Calculated properties

Al1 In2 P2 Sb1 (space group P3m1) was studied in hybrid DFT (HSE06) (remark: doubtful), where its calculated electronic band gap equals 0.21 eV. Within HSE12, Hf1 N2 Sc3 Sn2 (space group P3m1) is found to have a density of states within about 0.2 eV of the Fermi energy of 0.270 states/eV per atom. Nb1 Si1 Ti1 (space group I4/mmm) (with the lattice vectors of HfTiSi) was studied in PET-MAD-S 1.6 (machine-learned potential), where its softest optical mode frequency at q = 0 (negative if unstable) equals 103.2 1/cm. Within MS1, Mg2 Nb2 O7 (space group C2/m) is found to have a cell volume per atom of 13.6 Å³ per atom. Ba1 O6 S1 Se1 (space group R3) (biaxial ε_∥ = -0.8%, (0001) plane) was studied in HSE06+D3, where its lattice strain Δd/d_0 of the (0001) planes equals -0.418 %. Within DFT (r2SCAN), Al1 Ga1 In2 O6 (space group P6̄m2) (biaxial ε_∥ = +2.4%, (0001) plane) is found to have a ΔE vs. the undeformed cell of 12.35 meV atom⁻¹ and an average in-plane normal stress (+ tensile, − compressive) of 7.087 GPa. Within DFT-LDA, C6 Si4 Ta1 Ti1 (space group P3m1) (biaxial ε_∥ = +1.2%, (101̄0) plane) (remark: doubtful: the average over energy may be far from the value at the Fermi level itself, and can even change the other way) is found to have a density of states within about 0.4 eV of the Fermi energy of 0.186 states/eV per atom. Within DFT (PBEsol), B3 C1 Ti2 Zr4 (space group C2) (with the lattice vectors of Hf₂Zr₄B₃C) is found to have a softest optical mode frequency at q = 0 (negative if unstable) of 143.4 1/cm. Nb1 Rb3 Se1 Te3 (space group R3m) was studied in evGW0@r²SCAN, where its calculated electronic band gap equals 2.91 eV. Within DFT (r2SCAN), Ga1 La3 Mg2 (space group P3̄m1) is found to have a density of states within about 0.2 eV of the Fermi energy of 0.973 states/eV per atom, a VRH shear modulus G of 23.39 GPa, an E_Hill of 58.64 GPa, an elastic tensor component C11 of 80.40 GPa, an elastic tensor component C12 of 24.48 GPa and an elastic tensor component C13 of 14.36 GPa. In2 S1 Se1 Te1 (space group Cm) was studied in DFT (r2SCAN), where its softest optical mode frequency at q = 0 (negative if unstable) equals 34.47 1/cm, its orientation-averaged phonon thermal conductivity at 300 K equals 2.545 W/(m·K) and its isotopically pure lattice thermal conductivity κ_pure at 300 K, averaged over x, y and z equals 2.567 W/(m·K). Within DFT (PBEsol), Heusler LiPd₂Ge (space group Fm3̄m) is found to have an incompressibility of 142 GPa. TaTi2SiC4 (space group P3m1) was studied in r²SCAN+SOC, where its cell volume per atom equals 12.7 Å³ per atom. Au1 Cu2 Ir1 (space group R3m) (with the lattice vectors of NiAuCu₂) was studied in HISS, where its density of states within about 0.2 eV of the Fermi energy equals 0.434 states/eV per atom and its avg. Fermi velocity v_F equals 6.381 10⁵ m/s. LaAg2Au2In (space group Imm2) was studied in MACE-MPA-0 (machine-learned potential), where its incompressibility equals 74 GPa. Within WC, Ag1 Al1 Mo2 Ru4 (space group R3̄m) is found to have a density of states within about 0.2 eV of the Fermi energy of 0.354 states/eV per atom.